Relaxed structures from a DFT study of the etch step (*NH)2(*O)Si(OH) + HCl(g) → (*NH)2SiCl(OH) + *OH (HCl breaking the Si-O back bond) on amorphous Si2N2O with 1.7 NH2, 3.4 OH and 3.4 NH per nm²

They can include metastable forms, forms that only their symmetry keeps from distorting, and reference structures, such as a clean host or a free molecule. Many lattices were held, and may come from another functional. Learned potentials proposed many of the starting structures, and made any amorphous part.

A slab (1 Cl, 25 H, 38 N, 18 O and 35 Si atoms), relaxed in r2SCAN+rVV10 with the first 43 atoms held:
117
Lattice="10.922 0 0 0.0679 10.7905 0 0 0 27.5" pbc="T T F"
H 0.708 9.594 6
H 10.115 7.177 6.79
N 0.896 10.101 6.853
H 7.609 5.787 6.981
H 4.85 7.588 7.139
H 3.106 3.447 7.18
H 0.412 4.178 7.151
H 6.426 8.573 7.28
H 3.903 5.499 7.486
H 7.761 3.693 7.649
O 9.733 1.228 7.785
H 4.053 0.94 7.923
N 7.094 8.241 7.956
Si 10.594 10.637 7.956
N 2.712 3.195 8.079
Si 4.576 6.609 8.206
Si 7.427 6.565 8.23
Si 10.137 7.73 8.165
N 9.49 9.339 8.226
N 7.232 0.273 8.261
Si 1.631 9.395 8.302
H 3.095 9.39 8.338
N 7.762 3.069 8.437
Si 1.142 3.917 8.402
H 6.286 0.528 8.525
Si 8.35 1.501 8.583
N 0.922 7.84 8.628
Si 3.59 1.934 8.909
Si 7.85 9.495 8.861
N 6.018 6.035 9.082
N 8.939 6.819 9.06
N 0.775 10.541 9.269
N 3.588 7.161 9.469
O 0.424 2.97 9.571
N 1.164 5.246 9.554
Si 1.85 6.815 9.665
O 4.874 2.335 9.835
O 2.588 1.441 10.069
Si 8.107 3.356 10.133
N 8.503 1.684 10.305
N 9.365 4.446 10.44
Si 9.002 6.091 10.548
Si 0.161 4.258 10.594
Si 1.459 0.439 10.606
N 7.648 9.661 10.615
Si 6.161 5.466 10.729
N 6.686 3.829 10.959
Si 3.833 7.178 11.189
Si 7.76 0.542 11.257
Si 5.562 2.565 11.296
O 10.339 6.6 11.29
N 2.102 7.257 11.347
O 2.457 10.039 11.269
N 7.521 6.32 11.383
O 4.797 5.893 11.501
N 0.427 1.042 11.875
N 6.264 1.11 11.983
N 0.137 9.11 12.047
O 4.385 8.379 12.139
Si 1.809 8.785 12.065
O 4.588 3.362 12.304
N 0.425 4.011 12.319
Si 7.958 9.223 12.33
Si 10.437 7.646 12.539
N 8.798 10.739 12.535
Si 10.465 10.611 12.665
Si 0.832 2.406 12.867
Si 8.013 6.45 13.013
N 8.841 7.932 12.965
N 2.448 2.208 13.327
N 6.646 9.333 13.441
Si 5.923 0.174 13.474
Si 3.667 3.36 13.608
Si 10.755 5.074 13.688
N 8.984 5.152 13.712
N 0.361 6.741 13.696
N 2.294 8.681 13.719
Si 3.972 8.963 13.667
N 4.309 10.671 13.771
O 3.153 4.799 14.114
O 10.902 2.134 14.266
N 6.898 6.465 14.291
O 10.73 10.451 14.287
Si 3.239 1.113 14.426
O 6.598 1.006 14.725
Si 6.433 8.114 14.746
O 6.739 3.714 14.763
Si 7.671 5.02 14.849
Si 1.365 7.669 14.784
N 4.358 2.412 14.889
N 4.758 8.172 14.934
Si 0.326 0.85 15.227
N 0.57 4.574 15.153
Si 6.004 2.375 15.371
H 4.26 7.422 15.41
N 2.007 0.666 15.526
H 0.346 3.641 15.468
Si 2.221 5 15.476
H 10.738 9.062 15.516
N 2.329 6.664 15.775
O 0.475 8.466 15.898
O 7.318 8.569 16.036
H 2.279 10.765 16.242
H 3.369 3.405 16.478
N 8.287 5.041 16.539
H 9.546 0.665 16.644
O 10.473 0.925 16.644
H 9.183 5.52 16.646
O 2.728 4.093 16.716
H 2.328 6.932 16.753
H 7.031 8.069 16.826
H 8.362 4.093 16.919
N 6.374 2.406 17.036
H 7.473 5.549 17.129
H 6.289 1.549 17.566
H 6.014 3.186 17.578
Cl 5.916 6.221 17.661

A slab (24 H, 38 N, 18 O and 35 Si atoms), relaxed in r2SCAN+rVV10 with the first 43 atoms held:
115
Lattice="10.922 0 0 0.0679 10.7905 0 0 0 27.5" pbc="T T F"
H 0.708 9.594 6
H 10.115 7.177 6.79
N 0.896 10.101 6.853
H 7.609 5.787 6.981
H 4.85 7.588 7.139
H 3.106 3.447 7.18
H 0.412 4.178 7.151
H 6.426 8.573 7.28
H 3.903 5.499 7.486
H 7.761 3.693 7.649
O 9.733 1.228 7.785
H 4.053 0.94 7.923
N 7.094 8.241 7.956
Si 10.594 10.637 7.956
N 2.712 3.195 8.079
Si 4.576 6.609 8.206
Si 7.427 6.565 8.23
Si 10.137 7.73 8.165
N 9.49 9.339 8.226
N 7.232 0.273 8.261
Si 1.631 9.395 8.302
H 3.095 9.39 8.338
N 7.762 3.069 8.437
Si 1.142 3.917 8.402
H 6.286 0.528 8.525
Si 8.35 1.501 8.583
N 0.922 7.84 8.628
Si 3.59 1.934 8.909
Si 7.85 9.495 8.861
N 6.018 6.035 9.082
N 8.939 6.819 9.06
N 0.775 10.541 9.269
N 3.588 7.161 9.469
O 0.424 2.97 9.571
N 1.164 5.246 9.554
Si 1.85 6.815 9.665
O 4.874 2.335 9.835
O 2.588 1.441 10.069
Si 8.107 3.356 10.133
N 8.503 1.684 10.305
N 9.365 4.446 10.44
Si 9.002 6.091 10.548
Si 0.161 4.258 10.594
Si 1.458 0.44 10.607
N 7.651 9.657 10.613
Si 6.162 5.465 10.728
N 6.687 3.828 10.955
Si 3.834 7.177 11.188
Si 7.765 0.536 11.253
Si 5.567 2.565 11.289
O 10.338 6.605 11.289
N 2.103 7.255 11.348
O 2.452 10.035 11.27
N 7.522 6.309 11.387
O 4.795 5.89 11.498
N 0.431 1.041 11.883
N 6.264 1.106 11.963
O 4.391 8.375 12.142
Si 1.805 8.78 12.066
N 0.134 9.107 12.066
O 4.599 3.361 12.302
N 0.418 4.018 12.323
Si 7.958 9.215 12.328
Si 10.423 7.641 12.548
N 8.799 10.732 12.534
Si 10.465 10.612 12.674
Si 0.83 2.415 12.867
Si 7.998 6.418 13.029
N 8.824 7.916 12.97
N 2.449 2.228 13.325
N 6.637 9.344 13.432
Si 5.925 0.188 13.455
Si 3.676 3.374 13.6
Si 10.742 5.073 13.707
N 0.361 6.741 13.7
N 2.306 8.681 13.717
Si 3.983 8.979 13.66
N 8.979 5.156 13.753
N 4.311 10.688 13.757
O 3.172 4.822 14.099
O 10.901 2.144 14.264
N 6.868 6.458 14.288
O 10.723 10.463 14.301
Si 3.242 1.129 14.415
O 6.611 1.037 14.685
Si 6.445 8.107 14.715
Si 1.371 7.672 14.773
N 4.358 2.428 14.888
O 6.729 3.764 14.915
N 4.772 8.213 14.95
Si 7.708 5.064 14.982
Si 0.33 0.869 15.228
N 0.601 4.571 15.153
Si 6.006 2.376 15.389
H 4.247 7.46 15.393
N 2.013 0.672 15.517
H 0.33 3.677 15.532
Si 2.241 5.011 15.461
H 10.781 9.096 15.503
N 2.345 6.677 15.78
O 0.489 8.473 15.894
O 7.346 8.529 16.016
H 2.283 10.74 16.201
H 3.344 3.372 16.415
H 7.736 7.783 16.486
N 8.275 5.272 16.572
H 9.545 0.845 16.651
O 10.502 0.951 16.659
O 2.82 4.14 16.705
H 9.237 5.567 16.689
H 2.209 6.918 16.756
N 6.298 2.199 17.061
H 8.04 4.567 17.257
H 6.238 1.267 17.447
H 5.901 2.866 17.709

A slab (1 Cl, 25 H, 38 N, 18 O and 35 Si atoms), relaxed in r2SCAN+rVV10 with the first 43 atoms held:
117
Lattice="10.922 0 0 0.0679 10.7905 0 0 0 27.5" pbc="T T F"
H 0.708 9.594 6
H 10.115 7.177 6.79
N 0.896 10.101 6.853
H 7.609 5.787 6.981
H 4.85 7.588 7.139
H 3.106 3.447 7.18
H 0.412 4.178 7.151
H 6.426 8.573 7.28
H 3.903 5.499 7.486
H 7.761 3.693 7.649
O 9.733 1.228 7.785
H 4.053 0.94 7.923
N 7.094 8.241 7.956
Si 10.594 10.637 7.956
N 2.712 3.195 8.079
Si 4.576 6.609 8.206
Si 7.427 6.565 8.23
Si 10.137 7.73 8.165
N 9.49 9.339 8.226
N 7.232 0.273 8.261
Si 1.631 9.395 8.302
H 3.095 9.39 8.338
N 7.762 3.069 8.437
Si 1.142 3.917 8.402
H 6.286 0.528 8.525
Si 8.35 1.501 8.583
N 0.922 7.84 8.628
Si 3.59 1.934 8.909
Si 7.85 9.495 8.861
N 6.018 6.035 9.082
N 8.939 6.819 9.06
N 0.775 10.541 9.269
N 3.588 7.161 9.469
O 0.424 2.97 9.571
N 1.164 5.246 9.554
Si 1.85 6.815 9.665
O 4.874 2.335 9.835
O 2.588 1.441 10.069
Si 8.107 3.356 10.133
N 8.503 1.684 10.305
N 9.365 4.446 10.44
Si 9.002 6.091 10.548
Si 0.161 4.258 10.594
Si 1.454 0.443 10.609
N 7.654 9.667 10.614
Si 6.163 5.468 10.728
N 6.687 3.83 10.956
Si 3.833 7.174 11.188
Si 7.776 0.543 11.266
Si 5.563 2.576 11.286
O 10.337 6.599 11.294
N 2.104 7.252 11.347
O 2.447 10.038 11.278
N 7.523 6.309 11.387
O 4.796 5.889 11.497
N 0.417 1.044 11.875
N 6.275 1.129 11.986
N 0.129 9.098 12.047
O 4.395 8.366 12.145
Si 1.799 8.776 12.065
O 4.569 3.385 12.266
N 0.398 4.018 12.328
Si 7.967 9.212 12.318
N 8.805 10.729 12.547
Si 10.423 7.637 12.553
Si 10.477 10.603 12.676
Si 0.793 2.413 12.879
Si 7.996 6.413 13.032
N 8.822 7.913 12.969
N 2.427 2.229 13.297
Si 5.916 0.174 13.439
N 6.633 9.344 13.406
Si 3.638 3.386 13.56
Si 10.723 5.073 13.72
N 0.361 6.74 13.707
N 2.306 8.667 13.716
Si 3.977 8.97 13.658
N 4.305 10.681 13.728
N 8.966 5.165 13.781
O 3.143 4.82 14.098
O 10.875 2.123 14.278
N 6.841 6.467 14.271
O 10.793 10.432 14.28
Si 3.234 1.126 14.363
O 6.593 0.982 14.735
Si 6.444 8.113 14.695
N 4.376 2.422 14.798
Si 1.379 7.66 14.785
O 6.853 3.704 14.895
Si 7.69 5.123 15.03
N 4.777 8.236 14.964
N 0.604 4.541 15.137
Si 0.324 0.85 15.243
Si 5.995 2.397 15.25
H 4.254 7.488 15.42
N 2.04 0.708 15.506
Si 2.222 4.998 15.469
H 10.8 9.077 15.608
H 0.189 3.808 15.692
N 2.367 6.661 15.787
O 0.544 8.461 15.936
O 7.409 8.474 15.968
H 7.665 9.395 16.073
H 2.31 10.78 16.195
N 8 5.404 16.648
O 10.527 0.743 16.655
H 2.654 3.199 16.7
O 2.793 4.152 16.743
H 2.178 6.894 16.759
H 8.291 6.335 16.918
H 9.94 1.402 17.107
N 6.081 2.322 17.064
H 8.379 4.676 17.251
H 5.69 1.463 17.45
H 7.114 2.406 17.447
H 5.564 3.103 17.473
Cl 8.805 2.641 18.121

A slab (24 H, 38 N, 18 O and 35 Si atoms), relaxed in r2SCAN+rVV10 with the first 43 atoms held:
115
Lattice="10.922 0 0 0.0679 10.7905 0 0 0 27.5" pbc="T T F"
H 0.708 9.594 6
H 10.115 7.177 6.79
N 0.896 10.101 6.853
H 7.609 5.787 6.981
H 4.85 7.588 7.139
H 3.106 3.447 7.18
H 0.412 4.178 7.151
H 6.426 8.573 7.28
H 3.903 5.499 7.486
H 7.761 3.693 7.649
O 9.733 1.228 7.785
H 4.053 0.94 7.923
N 7.094 8.241 7.956
Si 10.594 10.637 7.956
N 2.712 3.195 8.079
Si 4.576 6.609 8.206
Si 7.427 6.565 8.23
Si 10.137 7.73 8.165
N 9.49 9.339 8.226
N 7.232 0.273 8.261
Si 1.631 9.395 8.302
H 3.095 9.39 8.338
N 7.762 3.069 8.437
Si 1.142 3.917 8.402
H 6.286 0.528 8.525
Si 8.35 1.501 8.583
N 0.922 7.84 8.628
Si 3.59 1.934 8.909
Si 7.85 9.495 8.861
N 6.018 6.035 9.082
N 8.939 6.819 9.06
N 0.775 10.541 9.269
N 3.588 7.161 9.469
O 0.424 2.97 9.571
N 1.164 5.246 9.554
Si 1.85 6.815 9.665
O 4.874 2.335 9.835
O 2.588 1.441 10.069
Si 8.107 3.356 10.133
N 8.503 1.684 10.305
N 9.365 4.446 10.44
Si 9.002 6.091 10.548
Si 0.161 4.258 10.594
Si 1.458 0.439 10.608
N 7.654 9.66 10.61
Si 6.164 5.466 10.73
N 6.687 3.828 10.954
Si 3.831 7.172 11.188
Si 7.767 0.539 11.257
Si 5.567 2.568 11.288
O 10.336 6.609 11.29
N 2.1 7.253 11.347
O 2.45 10.032 11.268
N 7.523 6.309 11.391
O 4.795 5.887 11.498
N 0.433 1.04 11.887
N 6.268 1.112 11.972
O 4.388 8.368 12.141
Si 1.802 8.778 12.065
N 0.133 9.108 12.075
O 4.59 3.363 12.291
N 0.419 4.022 12.321
Si 7.959 9.209 12.316
N 8.797 10.728 12.537
Si 10.423 7.64 12.554
Si 10.465 10.613 12.682
Si 0.83 2.423 12.865
Si 8.008 6.412 13.035
N 8.823 7.916 12.972
N 2.447 2.236 13.331
Si 5.911 0.172 13.44
N 6.623 9.331 13.4
Si 3.683 3.373 13.601
Si 10.741 5.072 13.718
N 0.361 6.741 13.706
N 2.304 8.675 13.716
Si 3.977 8.973 13.656
N 4.299 10.681 13.738
N 8.98 5.154 13.763
O 3.197 4.823 14.107
O 10.893 2.15 14.257
N 6.867 6.456 14.289
O 10.713 10.471 14.314
Si 3.242 1.126 14.406
O 6.589 0.963 14.72
Si 6.439 8.098 14.691
O 6.804 3.687 14.801
Si 1.374 7.669 14.778
N 4.379 2.411 14.871
Si 7.681 5.054 14.982
N 4.772 8.217 14.951
N 0.627 4.562 15.142
Si 0.331 0.884 15.225
Si 6.033 2.363 15.359
H 4.243 7.471 15.404
N 2.014 0.665 15.508
Si 2.258 5.011 15.464
H 10.79 9.093 15.517
H 0.335 3.697 15.571
N 2.357 6.679 15.78
O 0.515 8.486 15.904
O 7.39 8.474 15.975
H 7.443 9.415 16.17
H 2.272 10.704 16.164
H 3.378 3.393 16.451
H 9.548 1.077 16.646
N 8.051 5.23 16.62
O 10.508 1.002 16.659
O 2.829 4.148 16.717
H 2.206 6.913 16.757
H 8.505 6.085 16.915
N 6.368 2.293 17.032
H 8.38 4.436 17.149
H 6.026 1.509 17.57
H 6.258 3.147 17.565
